DFT results

Cu2SnS2Cl2 (R-3m)
functional: DFT-r2SCAN
energy of formation: -0.59 eV per atom

hexagonal AlSi$_{2}$ON$_{3}$(10-10) surface (No. 176)
functional: DFT-r2SCAN
surface energy: 2.62 J/m²

rhombohedral Pt$_{6}$Co$_{7}$(01-12) surface (No. 166)
functional: DFT-r2SCAN
surface energy: 2.00 J/m²

beta-germanium telluride
functional: DFT-HSE06
complexity factor of the holes in HSE06: 9.1
hole mass in HSE06, in the lightest direction: 0.04 mₑ
hole mass in HSE06, in the heaviest direction: 0.04 mₑ
least vertical distance from the holes' band to the next, near its edge, in HSE06: 1.33 eV
assured complexity factor of the holes in HSE06: 8.9
assured density-of-states mass of the holes in HSE06: 0.14 mₑ

trigonal Al$_{4}$Be$_{6}$Si$_{8}$C$_{11}$N$_{4}$ (No. 156)
functional: r2SCAN+rVV10
energy of formation: -0.60 eV per atom

orthorhombic Ir$_{8}$MgSc$_{4}$Lu$_{3}$ (No. 47)
functional: DFT-r2SCAN
energy of formation: -0.99 eV per atom

orthorhombic TlBF$_{4}$ (thallium tetrafluoroborate) (No. 62)
functional: r2SCAN+rVV10
density: 5.47 g/cm³
energy above competing phases: -154 meV/atom
cohesive energy: 4.88 eV/atom

BaSrAuSb (P4/nmm), (101) surface
functional: DFT-r2SCAN
ionization potential: 3.18 eV

tetragonal HfGeTe (No. 129)
functional: r2SCAN+rVV10
depth of a free layer's highest filled level below the vacuum's: 4.72 eV
step in the vacuum level across a free layer: 0.00 eV
calculated excess of a free layer's band gap over the crystal's: 0.00 eV
net moment of a free layer: 0 μB per nm²
exfoliation energy: 27.2 meV/Å²

rhombohedral Bi$_{2}$PbS$_{4}$ (No. 166), wavelength: 800, thickness: 800, diameter: 10, bias: 2.8, gap: HSE06, bands: hse06
functional: a photodiode's simulation (drift-diffusion, with HSE06's gap and carriers and r2SCAN+rVV10's spectrum)
photodiode bandwidth: 19.08 GHz
quantum efficiency at 800 nm: 99 %
bandwidth-efficiency product: 18.80 GHz
saturation current density: 15282.0 A/cm²

rhombohedral CdHg$_{6}$ (No. 148)
functional: DFT (LDA)
volume: 22.2 Å³ per atom

monoclinic VTlCl$_{6}$(11-1) surface (No. 15)
functional: r2SCAN+rVV10
surface energy: 0.18 J/m²